First-principles data

crystal & space group & functional & calculated G₀W₀ quasiparticle band gap [eV] \\
\hline
Ge2TeSe & R3m & derived from G0W0@r2SCAN & 0.55 \\